formula, space group, case, functional, remark, result
the transition state of the gas-phase protolysis Sn(N(CH3)2)4 + CH3OH → Sn(N(CH3)2)3(CH3O) + HN(CH3)2, -, singlet path, ωB97X-D3(BJ), -, H-N distance (forming bond) 1.27 Å; H-N Mayer bond order (forming bond) 0.45
wurtzite ZnO, P63mc, "Te on O's site, in its lowest form at each charge", HSE06, not checked against measurements, "lowest principal value of the elastic dipole (positive if it expands the crystal) (charge +1, Fermi level at the valence band top) 16.4 eV; middle principal value of the elastic dipole (positive if it expands the crystal) (charge +1, Fermi level at the valence band top) 22.5 eV; highest principal value of the elastic dipole (positive if it expands the crystal) (charge +1, Fermi level at the valence band top) 22.5 eV"
a-In–Ga–Zn–O with cation ratio In:Ga:Zn = 3:2:1, -, "Zn atom (bonded to 4 O; 3.75 Å from the defect) at interstitial H (charge -1; as H on metal; nearest metals Ga at 1.5 Å, In at 2.3 Å, Ga at 3.4 Å, Ga at 3.7 Å and Zn at 3.8 Å)", r2SCAN, "not checked against measurements; a learned potential made the glass; usually not the lowest form at this charge; includes a lasting rearrangement of the glass; without the cell's charged background, about 0.2 eV higher per unit of positive charge; with the core hole its sign may differ", initial-state Zn 1s binding-energy shift (relative to its element's mean in the defect-free film) -0.06 eV; initial-state Zn 1s binding-energy shift (relative to the same atom without the defect) 0.33 eV
β-Ga2O3, "C2/m, No. 12", "magnesium–sulfur defect pair (Mg_Ga–S_O), charge +3, on the O site with 3 Ga at 1.84 to 1.94 Å and the Ga site with 6 O at 1.94 to 2.07 Å, atom: S with 2 O at 1.60 to 1.61 Å, 1 Ga at 2.37 Å and 1 Mg at 2.50 Å, part of the defect", r2SCAN, -, Bader charge of S (ground state) 1.12 e
amorphous hydrogenated silicon with 10 at.% hydrogen content (simulated as H12Si108), -, "reaction Si-Si + CH3OH → Si-OCH3 + H-Si of one molecule with one Si-Si bond, bond with min. E_TS among those tested", r2SCAN on r2SCAN+rVV10 geometries, "barely checked against measurements; a learned potential made the glass; probably about 0.2 eV too low, to judge by coupled cluster on molecules; includes the molecule's move from another atom, where it may react more easily", activation barrier (from the molecule's lowest state beside the bond) 0.98 eV
gaseous NbF4Cl, -, name: chlorotetrafluoroniobium, CCSD(T)//ωB97X-D3(BJ), not checked against measurements, vertical ionization energy 13.04 eV; adiabatic ionization energy 11.25 eV; vertical electron affinity 1.66 eV; adiabatic electron affinity 2.38 eV; anion vertical detachment energy 2.98 eV
fluorite CaF2, -, "sodium–yttrium defect pair (Na_Ca–Y_Ca), charge 0, atom: Na with 8 F at 2.37 to 2.52 Å, part of the defect", PBEsol ΔSCF on r2SCAN geometries, "such values missed their lab check, which had only other elements", core-level Na 1s binding-energy shift (relative to Na on Ca's site at charge -1) 0.49 eV
TaSi2, "P6222, No. 180", substitutional rhenium on the silicon site, r2SCAN, -, Bader charge of Re -0.71 e; magnetic moment of Re 0 μB; relaxation volume 5.2 Å³; shortest Re-Si distance 2.56 Å; shortest Re-Ta distance 2.65 Å
zinc-blende ZnS, "F-43m, No. 216", "sulfur antisite on the zinc site, q = 0", r2SCAN, -, Bader charge of S (one atom 0.0 Å from the defect's centre) 0.10 e; Bader charge of S (mean over 2 atoms 2.2 Å from the defect's centre) -0.64 e; Bader charge of S (one atom 2.6 Å from the defect's centre) -0.80 e; Bader charge of S (one atom 3.2 Å from the defect's centre) -0.92 e; Bader charge of Zn (mean over 3 atoms 3.3 Å from the defect's centre) 0.95 e; Bader charge of S (mean over 3 atoms 3.8 Å from the defect's centre) -0.94 e
the gas-phase silylation YCp3 + SiH4 → Y(SiH3)Cp2 + CpH, -, -, r2SCAN-D4//ωB97X-D3(BJ), not checked against measurements, reaction enthalpy at 298 K 166.7 kJ/mol
a perfect crystal of C11b MoSi2, -, "pulled normal to (103) at 0 K with the lateral lattice held and no shear, in its smallest cell, which allows no slip, tension positive", RPBE, -, normal stress (at 0% strain) -0.2 GPa; normal stress (at 3% strain) 12.2 GPa; normal stress (at 6% strain) 21.7 GPa; normal stress (at 9% strain) 28.7 GPa; normal stress (at 12% strain) 33.3 GPa; normal stress (at 15% strain) 35.9 GPa
a bilayer of GaSe-type Ga2SSe (S-Ga-Ga-Se from the bottom) on H-MoTe2 midway between AbA BccB and AbA CaaC stacking, -, "sites lettered from the bottom, anions in capitals, strained to a common lattice", LDA, not checked against measurements, energy relative to AbA BccB stacking 26.14 meV per unit cell; interlayer spacing between the facing atomic planes 3.329 Å; electrostatic potential step (vacuum above minus below) 218.4 mV
zinc-blende GaP, -, "gallium antisite on the phosphorus site, overall spin moment 1 μB when the defect charge is -1, 0 μB when it is -2", HSE06, "from an extrapolated curve; such barriers missed their lab check, and real ones can be far lower", classical capture barrier from the configuration-coordinate curves (hole capture at charge -2) 1.36 eV
a-Al2O3/a-InGaZnO4 stack, -, Ga atom (bonded to 4 O at 1.80 to 1.94 Å; bonded to the added O; 5.4 Å into the amorphous InGaZnO4 from the interface) at interstitial O (charge 0; 5.3 Å into the amorphous InGaZnO4 from the interface) in a stack, r2SCAN ΔSCF on HSE06 geometries, atoms' shifts narrowly missed their lab check; one small model of the interface; includes a wider rearrangement of the stack, core-level Ga 2p binding-energy shift (relative to the mean line inside the amorphous InGaZnO4 without the defect) 0.04 eV
cubic diamond (C), -, "diffusion of carbon-site tellurium via carbon vacancies, path: the lowest for long-range travel, charge 0", PBEsol, depends on the cell's size; the same calculation in r2SCAN missed its lab check, lowest principal value of the saddle's elastic dipole less the ground state's orientation average (positive if it expands the crystal) -37.3 eV; middle principal value of the saddle's elastic dipole less the ground state's orientation average (positive if it expands the crystal) 24.3 eV; highest principal value of the saddle's elastic dipole less the ground state's orientation average (positive if it expands the crystal) 39.2 eV
clean Ru(0001) surface, -, "N atom (bonded to 2 C and Ta) of intact adsorbed Ta(NtBu)(NEt2)3, coverage = 0.63/nm2", PBEsol ΔSCF on r2SCAN+rVV10 geometries, "its lab check passed, but had no case like this", "core-level N 1s binding energy (from the Fermi level, calibrated to one measured line) 397.86 eV"
gaseous MgH(tBu), -, name: (tert-butyl)hydridomagnesium, binary-encounter-Bethe (BEB) theory on G0W0 levels//ωB97X-D3(BJ), not checked against measurements, "electron-impact ionization rate coefficient (Maxwellian electrons, kT = 2 eV) 7.1e-16 m³/s; electron-impact ionization rate coefficient (Maxwellian electrons, kT = 3 eV) 4.8e-15 m³/s; electron-impact ionization rate coefficient (Maxwellian electrons, kT = 5 eV) 2.7e-14 m³/s; electron-impact ionization rate coefficient (Maxwellian electrons, kT = 10 eV) 1.3e-13 m³/s"
"Y/V co-substituted Pca2₁ ZrO2 (Y on 6.25% of cation sites, V on 6.25% of cation sites)", -, "at zero stress, single quasirandom Zr28Y2V2O64 supercell without domain walls, tensor axes: 1 long axis, 3 along P (P = 0 in fluorite)", PBEsol, not checked against measurements; functionals disagree widely, piezoelectric constant e33 -1.11 C/m²
rhombohedral LaAlO3, "R-3c, No. 167", "interstitial arsenic, lowest-energy state along the hop path", HSE06, "rough, as the host's stress is far from linear; depends on the cell's size; a rival form or path lies close; not checked against measurements", "relaxation volume (charge -1, Fermi level at the valence band top) 34.2 Å³; relaxation volume (charge -1, Fermi level at the conduction band bottom) 35.6 Å³"
a-In–Ga–Zn–O with cation ratio In:Ga:Zn = 1:4:1, -, "O atom (neighbours Ga at 1.90 Å (which has 4 O), Zn at 1.99 Å (5 O), Ga at 2.00 Å (3 O); 2.53 Å from the defect) at an O vacancy (charge 0; the missing O was bonded to 3 Ga; nearest metals Ga at 2.2 Å, Ga at 2.3 Å, Ga at 2.3 Å, Zn at 2.8 Å and Ga at 3.1 Å), broadened by 1 eV, energy scale aligned to the experimental peak of ZnO", LAK with a full core hole on r2SCAN geometries, such values missed their lab check; a learned potential made the glass; includes a lasting rearrangement of the glass, onset of the O K-edge absorption (where the cross-section reaches 0.25 Mb) 531.59 eV; centroid of the O K-edge absorption (over 528 to 548 eV) 538.38 eV; peak energy of the O K-edge absorption (1st of 3 peaks) 533.2 eV; peak energy of the O K-edge absorption (2nd of 3 peaks) 535.4 eV; peak energy of the O K-edge absorption (3rd of 3 peaks) 539.0 eV
alpha-Al2O3, R-3c, "Ca on Al's site next to interstitial Cu, charge +2, spin 1, about C1 symmetry, nucleus: Ca with 6 O at 2.05 to 2.33 Å, part of the defect, 3.88 Å from the atom with the most spin", PBEsol on HSE06 geometries, the isotropic part lacks core polarization, isotropic ⁴³Ca hyperfine coupling a -0.12 MHz; axial ⁴³Ca hyperfine coupling b (A∥ = a + 2b) -0.45 MHz
"bare NiSi(010), in the setting Pnma, whose b is the shortest axis", -, "Ti atom (in I2Ti; bonded to 2 I, and to 3 Si and 3 Ni of the surface) of reacted TiI4 (split into I2Ti (on Ni and Si), I (on Si) and I (on Ni)), coverage 0.89 per nm²", r2SCAN ΔSCF on r2SCAN+rVV10 geometries, "its lab check passed, but had no case like this; the thin slab distorts; the surface is metastable, as it has a lower form; its calibration, in a metal, may not carry over; other products may be lower; less sure for a transition metal in a compound", "core-level Ti 2p3/2 binding energy (from the Fermi level, calibrated to one measured line) 454.19 eV"
Co, "Fm-3m, No. 225", "Mn on one Co site paired with F displaced from the center of a second, vacant Co site, 108 atoms in the defect-free supercell", RPBE on rescaled r2SCAN geometries, "not checked against measurements; may include binding to the vacancy beside F; only an order of magnitude, with no vibrational entropy", "log10 of the equilibrium pairing constant (the pairs' concentration over the product of the lone atoms', all per host atom, in dilute solution at 100 °C) 4.3; log10 of the equilibrium pairing constant (the pairs' concentration over the product of the lone atoms', all per host atom, in dilute solution at 400 °C) 2.7"
HfZrO4, "Pc, No. 7", "fluorine–lanthanum defect pair (F_O–La_Hf), ordered alloy, lowest-energy configuration for each charge state", DD-r2SCAN, not checked against measurements, lowest principal value of the elastic dipole (positive if it expands the crystal) (charge 0) 16.3 eV; middle principal value of the elastic dipole (positive if it expands the crystal) (charge 0) 20.2 eV; highest principal value of the elastic dipole (positive if it expands the crystal) (charge 0) 22.1 eV